Computed values

Compound, Symmetry, Case, Theory, Remark, Result
Pca2₁ Hf0.5Zr0.5O2 with 6.25% Sn on the cation sites, -, "zero stress, one Hf15Zr15Sn2O64 SQS supercell, coherent switching path through the t-phase", r2SCAN+rVV10, this method missed its lab check; real films switch at far lower fields, "forward intrinsic coercive field (maximum-slope estimate from the switching path) 14.5 MV/cm; intrinsic coercive field from the maximum slope of the switching path, backward 14.4 MV/cm"
diamond cubic Si, Fd-3m, "C on Si's site next to interstitial Co, charge 0, spin 1/2, about C2v symmetry, nucleus: Co with 9 Si at 2.34 to 2.66 Å, part of the defect and with the most spin", DD-PBE0 on HSE06 geometries, "transition-metal guests' couplings missed their lab check; the orbital term is left out, and may be large", ⁵⁹Co Fermi contact coupling constant -158 MHz; ⁵⁹Co dipolar hyperfine term A_dip (A_∥ = A_iso + 2A_dip) -128 MHz
anatase TiO2 with 1 P for Ti and 1 N for O in 8 formula units, -, "lowest arrangement found, stress-free, space group P1, the ideal anatase cell's axes a ≤ b", r2SCAN+rVV10, not checked against measurements, cell parameter a 3.698 Å; lattice parameter b 3.831 Å; length of lattice vector c 9.681 Å; V_f.u. 34.29 Å^3; maximum lattice angle deviation from 90° 0.7 deg
vanadium-doped 2H-WS2 (P63/mmc) at a doping concentration of 2.3×10²¹ cm⁻³ (12.5% of W sites), -, "layered crystal in bulk form, neutral dopant superlattice, r2SCAN+rVV10 cell parameters of the undoped host, SOC excluded", HSE06 on r2SCAN+rVV10 geometries, not checked against measurements, mean energy of the minority-spin V d level in the conduction band (above the valence band edge) 2.67 eV; bottom of the minority-spin V d level in the conduction band (above the valence band edge) 2.09 eV; top of the minority-spin V d level in the conduction band (above the valence band edge) 3.00 eV; filling fraction of the minority-spin V d level resonant with the conduction band 0.0 %; share on V of the minority-spin V d level in the conduction band 36 %
added Rh atom in a-HfSiO4, -, "q = +1, ensemble mean over amorphous models, lowest-energy site in each", r2SCAN, a learned potential made the glass, QTAIM charge of Rh 0.73 e; net spin moment 2 μ_B
cleavage of free RuF2(CO)2⁺ into RuF2(CO) and CO with the charge remaining on RuF2(CO), -, -, ωB97M-V//ωB97X-D3(BJ), not checked against measurements, 0 K dissociation energy 1.48 eV
Mg at the [0001]-tilt Σ7 (21-30) symmetric grain boundary in hcp Ru, -, 1.64 solute atoms/nm², PBEsol, the same calculation in r2SCAN missed its lab check, "most negative segregation energy among the sites, from the most stable site in bulk Ru (negative = attractive) -1.71 eV"
bond scission of adsorbed MoO2Br that gives MoOBr* and O* on molybdenum (111), -, -, harmonic transition-state theory on rev-vdW-DF2, this method missed its lab check on barriers, "log10 of the forward rate constant in s⁻¹ at 200 °C 4.1; log10 of the forward rate constant in s⁻¹ at 300 °C 5.6; log10 of the forward rate constant in s⁻¹ at 400 °C 6.8; log10 of the reverse rate coefficient in s⁻¹ per surface site at 300 °C, for unit coverages of the reacting species 8.2"
CH2F2 adsorbate on the clean (111) surface of iridium, -, molecularly adsorbed at 0.98 per nm², r2SCAN+rVV10, this method missed its lab check, "adsorption energy, negative when adsorption is favourable -0.33 eV"
the reaction Ti(CH3NCH2)(N(CH3)2)* → Ti(N(CH3)2)* + CH3NCH2* on Si-terminated TiSi(210) (axes b < c < a), -, -, optB88-vdW//rev-vdW-DF2, the same calculation in rev-vdW-DF2 missed its lab check; the saddle has no imaginary mode on a rigid slab, energy barrier for the surface reaction from the adsorbed initial state 1.32 eV
the gas-phase dissociation TiCp2 → TiCp + Cp, -, -, B2GP-PLYP-D3(BJ)//ωB97X-D3(BJ), not checked against measurements; a ground state's spin is unsure, BDE at 0 K 4.90 eV
wurtzite-type Al0.75Sc0.25N with gallium substituted on 8.33% of the cation sites, -, "(0001) layer, +3% biaxial strain, one quasi-random Al32Sc12Ga4N48 structure, lowest polarization-inversion path found with no constraint on the path, 48 formula units", PBEsol, not checked against measurements, ΔE_sw (switching barrier) 51.2 meV per formula unit
fcc nickel, -, "boron interstitial migration, path: the lowest for long-range travel", PBEsol, -, migration barrier E_m 1.55 eV
wet-etch step in which aqueous HF2⁻ and NH4⁺ together break the Si-O bond of the SiO2 model Si(OSiH3)2(OH)-OSiH3, -, "associative mechanism, 3 additional explicit waters, preformed etchant complex at 1 mol/L", r2SCAN-D4/SMD//B3LYP-D4, this method missed its lab check; the change with temperature is unreliable, log10 of the per-bond transition state theory rate in s⁻¹ at 80 °C with 1 M preformed etchant complex 3.7
amorphous In-Zn-O with In:Zn = 2:1, -, "O atom (bonded to 4 In; 2.73 Å from the defect) at interstitial H (charge +1; as a hydroxyl; nearest metals Zn at 2.3 Å, In at 2.6 Å, In at 2.6 Å, Zn at 2.6 Å and In at 2.9 Å)", r2SCAN, "not checked against measurements; a learned potential made the glass; without the cell's charged background, about 0.2 eV higher per unit of positive charge; with the core hole its sign may differ", initial-state chemical shift of the O 1s binding energy from its mean in the defect-free film 0.31 eV; defect-induced initial-state shift in the O 1s binding energy of the same atom -0.07 eV
Ruddlesden-Popper phase Sr2TiO4, -, "(001) film at -3% biaxial strain, space group Cmce", PBEsol, not checked against measurements, energy cost of straining the stress-free cell 155.9 meV per formula unit; average in-plane normal stress (positive in tension) -8.1 GPa